First-principles data

Formula  Symmetry  Case  Theory  Remark  Result
clean Cu(111)  -  surface Cu atom (bonded to 9 Cu, and to N of the adsorbate; 0.2 Å above the adsorbate-free surface's top heavy atom) beside intact adsorbed (3-dimethylaminopropyl)dimethylindium, coverage 1.14 per nm²  RPBE ΔSCF on r²SCAN+rVV10 geometries  its lab check passed, but had no case like this; partly dissociated, with a bond stretched by over 18%; at best metastable, as a reacted form is lower  Cu 2p3/2 core-level binding energy relative to E_F (calibrated against one experimental peak) 932.42 eV; ΔE_B(Cu 2p3/2) relative to the substrate line -0.39 eV
gas-phase ligand exchange Sc(Me-amd)Cp2 + SiH3N(CH3)2 → Sc(N(CH3)2)Cp2 + SiH3N(C(CH3)(NCH3))(CH3)  -  Me-amd: N,N'-dimethylacetamidinate  PBE0-D3(BJ)//ωB97X-D3(BJ)  not checked against measurements  singlet TS enthalpy at 298 K with respect to the isolated reactants (step 1 of 2) 43.1 kJ/mol
CC(O)CC(O)O_ads on iridium (100)  -  -  rev-vdW-DF2  -  d(C_ads–Ir_surf), shortest 1.93 Å; d(O_ads–Ir_surf), shortest 2.10 Å; longest carbon-carbon bond length in the adsorbate 1.53 Å; longest C-O bond length in the adsorbate 1.44 Å
HfN  Fm-3m  -  PBEsol + non-self-consistent spin-orbit coupling on rescaled r²SCAN geometries  not checked against measurements  bulk ballistic conductance per unit area along [011] at 300 K 1.15 ×10¹⁵ S/m²
Al/W co-substituted Pca2₁ HfO₂ (Al on 6.25% of cation sites, W on 3.12% of cation sites)  -  stress-free, one quasi-random Hf29Al2WO64 cell, lowest unconstrained path found for polarization reversal in 32 formula units  HSE06 on r²SCAN+rVV10 geometries  not checked against measurements  polarization reversal barrier 29.4 meV per formula unit
interfacial diffusion of H at the Mo(110)/TiN(111) coincidence interface with Ti-terminated TiN  -  matched at 14:13 surface cells, rotated by 0.8°, TiN strained by 0.2% and -2.7%  RPBE  the same calculation in r2SCAN missed its lab check; an idealized interface  Q along [1̄11] (formation + migration) 0.59 eV; Q along [11̄2] (formation + migration) 0.59 eV; change in diffusion activation energy from bulk to boundary (direction of lowest activation energy) 0.44 eV; ΔQ + E_seg for the direction of lowest activation energy, with ΔQ = Q_gb − Q_bulk -0.53 eV
ZrSiO4  I41/amd  interstitial Ti  r²SCAN  this charge state isn't settled  nearest-neighbour Ti–O distance, charge state +1 2.08 Å; nearest-neighbour Ti–O distance, charge state 0 2.09 Å
amorphous oxide of In and Ga in the atomic ratio 1:2  -  In atom (neighbours O at 2.10, 2.19, 2.20, 2.26 and 2.30 Å; H at 1.80 Å; nearest metal Ga at 3.03 Å; 1.8 Å from the defect) at an O vacancy with one H 2.3 Å away (charge -1; as H on metal; the missing O was bonded to 1 In and 3 Ga; the metals nearest to the vacant site are Ga at 1.6 Å, Ga at 1.7 Å, Ga at 2.3 Å, In at 2.7 Å and Ga at 3.3 Å)  LAK ΔSCF on r²SCAN geometries  not checked against measurements; a learned potential made the glass; metals trap two of the electrons, and in HSE06 such forms are almost never as stable as charge +1; without the cell's charged background, about 0.2 eV higher per unit of positive charge  ΔE_B(In 3d) with respect to the pristine-film In average -0.43 eV
Mo(C₆H₆)₂(ads) on clean Ru(0001)  -  coverage 0.99 per nm², intact  rev-vdW-DF2  the same calculation in r2SCAN+rVV10 missed its lab check; partly dissociated, with a bond stretched by over 18%; at best metastable, as a reacted form is lower in r2SCAN+rVV10  electronic adsorption energy ΔE_ads, exothermic negative -3.31 eV
BCl₃/F-terminated TiN(111), the F filling every site of the would-be next N layer  -  coverage 1.08 per nm², intact  vdW-DF2  not checked against measurements; an idealized termination  electronic adsorption energy ΔE_ads, exothermic negative -0.34 eV
clean Rh(111)  -  N atom (in NH2; bonded to 2 H, and to 2 Rh of the surface) of the adsorbed product of the step NH3 → NH2* + H* (NH3 dissociates at a bond to H), coverage 1.01 per nm²  r²SCAN+rVV10  the product may have lower forms  d_N-H 1.02 Å; shortest N–Rh_surf bond distance 2.04 Å; distance from N to the farthest surface Rh atom bonded to it 2.06 Å; height h above the top non-H atom of the adsorbate-free slab 1.7 Å
corundum (Al₂O₃)  -  W at an interstitial site (Wᵢ), net spin 1 μB at charge +3 and 2 μB at charge +2, in a metastable form at charge +3  HSE  one charge is never the lowest (negative U); the same atoms are lower as another defect; such barriers missed their lab check, and real ones can be far lower  hole capture barrier from Marcus theory (initial charge state +2) 0.90 eV